First-principles data

Calculations on a surface Mo atom (bonded to 2 H and 10 Mo, and to S of the adsorbate; 0.1 Å above the adsorbate-free surface's top heavy atom) beside reacted H2S (split into S (on Mo) and 2 × H (on Mo)) on bare Mo(110) (coverage 0.89 per nm²) with PBEsol ΔSCF on r²SCAN+rVV10 geometries (remark: other products may be lower) yield a core-level Mo 3d5/2 binding energy (from the Fermi level, calibrated to one measured line) of 227.95 eV and a core-level Mo 3d5/2 binding-energy shift (relative to the substrate's own line) of 0.06 eV.

Calculations on a Mo atom (in Cl4HMoO; bonded to O and 4 Cl, and to O of the surface) of the adsorbed product of the step O-H* + MoOCl4 → O-MoCl4(OH)* on α-cristobalite SiO2(101) with 4.9 single silanols per nm² (coverage 0.61 per nm²) with HSE06 ΔSCF on r²SCAN+rVV10 geometries (remark: its lab check passed, but had no case like this; its calibration, in a metal, may not carry over; the product may have lower forms; less sure, as electrons probably drifted into a level that the hole pulls down; functionals disagree widely; less sure for a transition metal in a compound) yield a core-level Mo 3d5/2 binding energy (from the vacuum level of the adsorbate-free surface, calibrated to one measured line) of 240.25 eV.